{"formula": "β-Si3N4(0001) with NH2 and NH coverages of 6.0 and 6.0 nm⁻²", "case": "band of the symmetric N-H stretch of weakly hydrogen-bonded NH2 bonded to Si (2 modes per cell) at the reacting site after the step N-H* + Mo(NtBu)2(NMe2)2 → N-Mo(NtBu)2(NMe2)* + HNMe2, 1.5 nm² surface cell", "xc": "r2SCAN+rVV10", "remark": "such values missed their lab check in r2SCAN+rVV10; the product may have lower forms; rough for a hydrogen-bonded group", "0→1 transition wavenumber (Morse oscillator estimate) [cm^-1]": 3309}
{"formula": "α-cristobalite SiO2(101) with 4.9 single silanols per nm²", "case": "band of the O-H stretch of hydrogen-bonded OH bonded to Si (one mode per cell) at the reacting site after the step O-HfBr3* + H2S → O-HfBr2(SH)* + HBr (earlier: HfBr4 binds at O-H and loses Br as HBr), 1.6 nm² cell", "xc": "r2SCAN+rVV10", "remark": "such values missed their lab check in r2SCAN+rVV10; the product may have lower forms; rough for a hydrogen-bonded group", "0→1 transition wavenumber (Morse oscillator estimate) [cm^-1]": 3149}
{"formula": "hydroxylated α-Al2O3(0001) slab bearing 15.3 bridging OH per square nanometer of surface", "case": "band of the O-H stretch of hydrogen-bonded OH bonded to two Al (the higher in wavenumber of 2 such; one mode per cell) at the reacting site before the step O-SiMe3* + AlMe3 → O-AlMe2* + SiMe4 (earlier: SiMe3(NMe2) binds at O-H and loses NMe2 as HNMe2), 1.4 nm² surface cell", "xc": "r2SCAN+rVV10", "remark": "such values missed their lab check in r2SCAN+rVV10; rough for a hydrogen-bonded group", "0→1 transition wavenumber (Morse oscillator estimate) [cm^-1]": 3665}
{"formula": "hydroxylated monoclinic HfO2(-111) with terminal and bridging OH densities of 2.3 and 2.3 nm⁻² respectively", "case": "band of the O-H stretch of hydrogen-bonded OH bonded to two Hf (2 modes per cell) at the reacting site before the step O-H* + SiH3(NSi2H6) → O-SiH3* + disilazane, 1.3 nm² surface cell", "xc": "r2SCAN+rVV10", "remark": "such values missed their lab check in r2SCAN+rVV10; rough for a hydrogen-bonded group", "0→1 transition wavenumber (Morse oscillator estimate) [cm^-1]": 2811}
{"formula": "one-third dissociated H2S monolayer on zinc-blende ZnS(110) (one molecule per surface Zn, fragments SH and H)", "case": "band of the S-H stretch of weakly hydrogen-bonded SH2 bonded to Zn (the highest in wavenumber of 4 such; one mode per cell), 1.2 nm² surface cell", "xc": "r2SCAN+rVV10", "remark": "rough for a hydrogen-bonded group", "0→1 transition wavenumber (Morse oscillator estimate) [cm^-1]": 2305}